Simulation summary

formula & system & functional & remark & minimum Mo–Mo bond length [Å] & d_max(Mo–Mo) [Å] & Mo(surface)-Ru(adsorbate) bond distance [Å] \\
\hline
uncovered (110) face of molybdenum & surface Mo atom (bonded to 10 Mo, and to Ru of the adsorbate; 0.1 Å above the adsorbate-free surface's top heavy atom; one of 3 alike) beside intact adsorbed Ru(EtCp)2, 0.89 nm⁻² coverage & r²SCAN+rVV10 & partly dissociated, with a bond stretched by over 18% & 2.67 & 3.16 & 2.90 \\